First-principles data

With DFT (r2SCAN), we obtain for a neutral vacancy on the Mg sublattice (VMg) in TiAl2MgO6 (space group P-3m1) (40-atom cell) (remark: doubtful: the moment doesn't fit the electron count, so bands are partly filled on this k-mesh) a total spin moment per cell of 2.154 Bohr magnetons and a largest local spin magnetic moment μ_spin of 0.312 Bohr magnetons.

With PBE+D3(BJ), we obtain for a two-dimensional structure of NbSSe (space group P-3m1) (4 layers) an electron work function of 5.61 eV.

With revPBE, we obtain for substitutional Cu on the Cd site (CuCd) in ordered Cd0.5Zn0.5Se0.5Te0.5 (space group R3m) (1 in 7) (remark: doubtful: it includes the strain energy of another functional's geometry) a substitution energy E_sub of 1.78 eV.

Calculations on AlB3P2As2 (space group R3m) with PBE+D3(BJ) yield an effective mass of electrons of 0.34 mₑ.

With PET-OMAD-S (machine-learned potential), we obtain for RuRh3 (space group Pm-3m) a G_VRH of 187.6 GPa, a Hill-averaged Young's modulus of 462.3 GPa, a mixing energy relative to Ru and Rh in the Fm-3m structure of 17.32 meV atom⁻¹, a ν_VRH of 0.232, a polycrystalline longitudinal sound velocity of 6.517 km s⁻¹ and a polycrystalline transverse sound velocity of 3.849 km s⁻¹.

With PBEsol+D3, we obtain for SrMgSe2 (space group R-3m) (under -1.5% of biaxial strain in the (0001) plane ({111} on the underlying cubic axes)) a calculated widest DOS gap near the Fermi level E_F of 2.423 eV and a calculated energy gap between occupied and unoccupied states of 2.423 eV.

Calculations on ordered SrAl0.25Ga0.75SiH (space group P3m1) with DFT (r2SCAN) yield an effective mass of electrons of 0.28 mₑ.

Calculations on ordered Si0.5Ge2.5N4 (space group Pm) with DFT (LDA) (remark: doubtful: it includes the strain energy of another functional's geometry) yield an alloy formation enthalpy from the P63/m parent compounds Si3N4 and Ge3N4 of 9.094 meV atom⁻¹.

Calculations on HfRb2I3Cl3 (space group Fmm2) with DFT-PBE yield a mean nearest-neighbour (NN) separation for iodine of 2.896 angstrom.

Calculations on the (010) surface plane of MgSi (space group P-1) (5.8 Å film) with DFT (r2SCAN) yield a near-Fermi-level density of states (DOS, window half-width ≈ 0.2 eV) of 0.287 states/eV per atom.

Calculations on ordered Si0.5Ge0.25Sn0.25 (space group P3m1) with RPBE (remark: doubtful) yield a near-Fermi-level density of states (DOS, window half-width ≈ 0.2 eV) of 0.039 states/eV per atom.

With HSEsol, we obtain for a neutral O interstitial in TeSe (space group C2) (36-atom cell) a calculated widest DOS gap near the Fermi level E_F of 0.966 eV and a calculated energy gap between occupied and unoccupied states of 0.966 eV. Experiment gives undoped Se0.5Te0.5 (alloy, P3121) an optical gap of 0.75 eV (approximate, nominal composition, optical absorption).

Calculations on substitutional Te on the P site (TeP) (next to 3 Li and 6 Mg) in LiMgP (space group P-62m) (11.1% Te) with PBE+D2 (remark: doubtful) yield a total spin moment per cell of 0.041 Bohr magnetons and a largest local spin magnetic moment μ_spin of 0.001 Bohr magnetons.

With DFT-PBE, we obtain for HfZrN2 (space group P4/mmm) an average volume per atom of 12.0 Å3/atom.

With DFT-PBE, we obtain for substitutional Cl on the C site (ClC) in LaB4C2 (space group Amm2) (1 in 8) an a-axis length of 3.948 angstrom, a unit cell dimension b of 6.959 angstrom, a c-axis lattice parameter of 5.723 angstrom, an average distance from the dopant site to its 4 nearest neighbors of 2.608 angstrom and a relative change in volume per atom of 13.32 %.

Calculations on a substitutional Sb atom (SbBi) in rhombohedral Bi (12.5% Sb) with LAK (remark: doubtful) yield a near-Fermi-level density of states (DOS, window half-width ≈ 0.4 eV) of 0.138 states/eV per atom.

With DFT (r2SCAN), we obtain for the (100) surface plane of InNiAg (space group I4mm) (9.4 Å film) a surface energy σ of 1.02 J/m^2.

With MS2, we obtain for the (100) surface of SnGeSi4 (space group Imm2) (4.0 Å film, hydrogen-capped) an ionization energy of 5.05 eV.

With LAK, we obtain for the (001) surface plane of KSbS2 (space group C2/c) (14.6 Å film) (remark: doubtful: it includes the strain energy of another functional's geometry) a surface energy σ of 0.18 J/m^2.

Calculations on a neutral vacancy on the N sublattice (VN) (next to 1 Hf and 5 Zr) in Zr2HfN3 (space group I4/mmm) (30-atom cell) with DFT-PBEsol yield an avg. 1NN radial relaxation around the defect (+ outward, − inward) of 0.054 angstrom and a maximum host-atom displacement Δr_max of 0.082 angstrom.

With DFT (LDA), we obtain for the (010) surface plane of anticotunnite Na2S (10.8 Å film) a conduction band minimum below the vacuum level of 2.70 eV.

With optB86b-vdW, we obtain for the (010) surface plane of CrTi2N3 (space group Immm) (8.3 Å film) (remark: doubtful: it includes the strain energy of another functional's geometry) a surface energy σ of 1.47 J/m^2.

Calculations on a two-dimensional structure of ordered Sn0.25Ge0.75S1.25Se0.75 with hybrid DFT (HSE06) (remark: doubtful) yield an ionization energy of 6.24 eV.

Calculations on a neutral vacancy on the O sublattice (VO) (site 2 of 6) in Zn2MgO3 (space group P3m1) (36-atom cell, from the pure elements) with revPBE (remark: doubtful: it includes the strain energy of another functional's geometry) yield a formation energy of 3.29 eV.

Calculations on ordered Hf0.5Ti0.5O2 (space group I41md) with MACE-MPA-0 (machine-learned potential) yield an average volume per atom of 11.7 Å3/atom.

Calculations on Lu2Si4TaNbO16 (space group P-4m2) with DFT-PBE yield an alloy formation enthalpy from the I-4m2 parent compounds LuSi2NbO8 and LuSi2TaO8 of 0.008 meV atom⁻¹ and a reciprocal of the direction-averaged inverse hole effective mass of 2.507 mₑ.

With DFT-PBE, we obtain for HfZrGe2O8 (space group I-4) a ΔH_f of -2.58 eV/atom.

Calculations on ordered Na0.5Li0.5O2 (space group P2/m) with DFT-PBEsol yield a ΔH_f of -0.87 eV/atom.

With DFT-PBE, we obtain for a neutral vacancy on the O sublattice (v_O) (site 4 of 5) in VNbO5 (space group Cc) (28-atom cell) (remark: doubtful) a largest local spin magnetic moment μ_spin of 0.795 Bohr magnetons.

Calculations on AlN with PET-MAD-S 1.6 (machine-learned potential) yield a ΔH_f of -1.65 eV/atom. In the lab, it shows a formation enthalpy of -318.6 kJ/mol (hexagonal).

Calculations on a neutral As vacancy (site 1 of 6) in In2GaAs3 (space group Cm) (36-atom cell) with DFT-PBE yield a calculated energy gap between occupied and unoccupied states of 0.000 eV.

With WC, we obtain for the (110) surface plane of GaAlAu (space group F-43m) (4.3 Å film) (remark: doubtful: it includes the strain energy of another functional's geometry) a surface energy σ of 1.05 J/m^2.